formula; system; functional; remark; binding energy to a neighboring Ru vacancy (positive = attractive) [eV]
amorphous Ru37Ta37N26 with one Ru atom replaced by Li; site-averaged; RPBE on r²SCAN geometries; "not checked against measurements; a learned potential made the glass; only 1 site gave a value; sites were chosen for an easy hop of the host's atom"; 0.32
amorphous Ru72B28 with one Ru atom replaced by Pd; site-averaged; PBEsol on r²SCAN geometries; "not checked against measurements; a learned potential made the glass; some hops differ from the host atom's; sites were chosen for an easy hop of the host's atom"; 0.35